First-principles data

Pd2PtAl in P4/mmm, #123; HSE03; computed band gap 0.0 eV